formula & system & functional & remark & result \\
\hline
a bilayer of ZrSSe (Se-Zr-S from the bottom) on ZrSSe (S-Zr-Se from the bottom) sliding from AbC AcB to AbC BaC stacking & sites lettered from the bottom, anions in capitals & optB86b-vdW & not checked against measurements & fixed lattice constant (a = a$_{monolayer}$) 3.708 Å; change in the electrostatic potential step (top vacuum minus bottom vacuum) -185.6 mV; 2D ferroelectric polarization (half the magnitude of the out-of-plane dipole change per area on switching) 0.822 pC/m; 2D elastic stiffness constant C$_{11}$ of the monolayer 72.4 N/m; 2D elastic stiffness constant C$_{12}$ of the monolayer 14.6 N/m \\
an α-In2Se3-type monolayer of Ga2Te3 & relaxed from a polar start, fourfold metal below and sixfold above & r2SCAN+rVV10 & the polar form is unstable; another form is lower than the polar one & lattice const. 4.093 Å \\
6L WS$_{2}$ stack with AbA BcB CaC BcB AbA BcB stacking & stacking order: bottom → top, anions: uppercase & LDA & not checked against measurements & fixed lattice constant (a = a$_{monolayer}$) 3.131 Å; potential step (top vacuum minus bottom vacuum) -81.5 mV; P_2D (out of plane, positive upward) -0.722 pC/m \\
a 4-layer stack of GaS in AbbA BccB CbbC AccA stacking & sites lettered from the bottom, anions in capitals & optB86b-vdW & not checked against measurements & fixed lattice constant (a = a$_{monolayer}$) 3.592 Å; potential step (top vacuum minus bottom vacuum) 0.0 mV; P_2D (out of plane, positive upward) 0.000 pC/m \\